First-principles data

r2SCAN predicts that an O atom (bonded to 3 Ga; 2.55 Å from the defect) at an O vacancy holding one H (charge -1; as H on metal; the missing O was bonded to 1 In, 1 Ga and 1 Zn; nearest metals In at 1.6 Å, Ga at 1.7 Å, Zn at 2.5 Å, Zn at 2.7 Å and Ga at 3.7 Å) in glassy InGaZnO4 (remark: such values missed their lab check; a learned potential made the glass; metals trap two of the electrons, and in HSE06 such forms are almost never as stable as charge +1) has a quadrupole coupling C_Q of ¹⁷O of 5.68 MHz and a field-gradient asymmetry η of 0.49. r2SCAN+rVV10 predicts that the reaction HF(g) → F(surface) + 1/2 H2(g) on initially bare Ge(100), with buckled dimers (p(2×2)), after adsorbing 4.7 F per nm² (1.28 nm² cell) (remark: this method missed its lab check on metals) has a mean reaction energy (from zero up to this coverage) of -0.96 eV. transition-state theory on HSE06-D3(BJ)//r2SCAN+rVV10 gives the reaction O-H* + Ru(tmm)(CO)3 → O-Ru(CO)3(tmm·H)* (Ru(tmm)(CO)3 = tricarbonyl(trimethylenemethane)ruthenium) at a full inhibitor layer of acetic acid (bound by AcOH + OH* → C2H3O2* + H2O; 5.6 per nm²), less one molecule per cell, on Cu2O(100) with bridging OH at an areal density of 5.6/nm², standing in for copper's native oxide (1.43 nm² supercell, gas pressure 10 Pa) (remark: not checked against measurements; other bonds change too; the product can fall back, so it assumes a further step that takes 1 s; with estimated vibrations) a log10 of the net rate per site in s⁻¹, ignoring competing reactions (150 °C) of -26.2, a log10 of the net rate per site in s⁻¹, ignoring competing reactions (250 °C) of -23.9 and a log10 of the net rate per site in s⁻¹, ignoring competing reactions (350 °C) of -22.2. r2SCAN+rVV10//rev-vdW-DF2 predicts that breakdown of CH3OH already adsorbed on tungsten (110) into CH3* and OH* (remark: not checked against measurements) has a reaction energy (each species adsorbed separately) of -2.13 eV.